First-principles data

[MACE-MPA-0 (machine-learned potential)] orthorhombic VTaP2 (Imm2): volume = 14.4 Å³/atom
[LDA] Pb2SrIrO6 (Fm-3m): density of states within about 0.2 eV of the Fermi level = 0.570 states/eV per atom
[PBE+U] EuO (Fm-3m): magnetic moment = 3.50 μB/atom [lab value: saturation moment per atom = 3.5 μB (NaCl type, 0 K)]
[optB88-vdW] cubic TiAs (titanium arsenide) (Fm-3m), (001)-plane biaxial strain: -3% (remark: without LO-TO splitting): highest zone-center phonon = 308 cm-1
[PBEsol] trigonal V2CN (P-3m1), uniaxial [0001] strain of +2%, laterally clamped: mean distance to the nearest neighbour = 2.083 Å, shortest distance from V to its first shell of neighbours = 2.075 Å, longest distance from V to its first shell of neighbours = 2.095 Å
[HSE06@PBE] orthorhombic Li5PS4Cl2 (Amm2), (001)-plane biaxial strain: -1%: calculated smallest direct gap = 3.987 eV
[PBEsol] PdNi3 (Fm-3m): lowest optical phonon at the zone centre (negative if imaginary) = 178.7 cm⁻¹
[PBE] orthorhombic BaGe (barium monogermanide) (Cmcm) (remark: doubtful): mean Fermi velocity = 3.526 10⁵ m/s